DFT results

CaFeRhC2 (I-4m2, #119) by r2SCAN => zz component of the Ca electric-field-gradient tensor in its principal axis system -2.39 ×10²¹ V/m², EFG asymmetry (Ca) 0.17, Ca quadrupolar coupling constant CQ (absolute value) 2.35 MHz, highest Ca NQR frequency 0.503 MHz, zz component of the Fe electric-field-gradient tensor in its principal axis system 2.54 ×10²¹ V/m², EFG asymmetry (Fe) 0.43
Na2UTeO7 (Ama2, #40) by r2SCAN => zz component of the U electric-field-gradient tensor in its principal axis system 70.5 ×10²¹ V/m², EFG asymmetry (U) 0.30, zz component of the Te electric-field-gradient tensor in its principal axis system 23.4 ×10²¹ V/m², EFG asymmetry (Te) 0.06
CaRhAg (Imma, #74) by r2SCAN => zz component of the Ca electric-field-gradient tensor in its principal axis system -0.59 ×10²¹ V/m², EFG asymmetry (Ca) 0.79, Ca quadrupolar coupling constant CQ (absolute value) 0.579 MHz, highest Ca NQR frequency 0.116 MHz, zz component of the Rh electric-field-gradient tensor in its principal axis system -5.04 ×10²¹ V/m², EFG asymmetry (Rh) 0.37
C26H28CoN4O12 (P-1) by r2SCAN+rVV10 => zz component of the Co electric-field-gradient tensor in its principal axis system -12.7 ×10²¹ V/m², EFG asymmetry (Co) 0.83, Co quadrupolar coupling constant CQ (absolute value) 129 MHz, highest Co NQR frequency 25.5 MHz